hydroxylated wurtzite ZnO(0001) surface with 5.6 OH per nm² in bridge sites, surface Zn atom (bonded to 3 O, and to N of the adsorbate; 1.3 Å below the adsorbate-free surface's top heavy atom; one of 3 alike) beside the adsorbed product of the step OH* + N2H4 → NHNH2* + H2O, surface concentration Γ = 0.92 nm⁻²
functional: HSE06 ΔSCF on r²SCAN+rVV10 geometries
remark: the slab has an unscreened polarization field; the slab's own field lowers the top's lines by roughly 0.2 eV against the substrate's; its calibration, in a metal, may not carry over; the product may have lower forms
BE(Zn 2p3/2) relative to E_vac of the surface prior to adsorption (single-line experimental calibration): 1024.27 eV